First-principles data

CsTbCdTe₃ in Cmcm, no. 63 / r2SCAN+rVV10 shifted to the HSE06 gap / refractive index at long wavelengths 2.54 / electronic permittivity 6.45 / refractive index at 589 nm 2.82 / birefringence at long wavelengths 0.165 / birefringence at 589 nm 0.274 / onset of direct absorption at 1 per μm 2.33 eV
C₁₁H₁₁NOS₂ in P-1, no. 2 / r2SCAN+rVV10 / electrons per atom (filled shells, N 2p) 3.5 / band centre from the valence band top (filled shells, N 2p) -7.47 eV / electrons per atom (filled shells, S 3p) 4.1 / band centre from the valence band top (filled shells, S 3p) -3.15 eV
ScMgIr₂Ga₂ in P-3m1, no. 164 / r²SCAN / formation energy -0.68 eV/atom
RbUCl₆ in R-3m, no. 166 / r2SCAN+U / electron mass (in the ab plane) 8.3 m_e / electron mass (along c) 3.8 m_e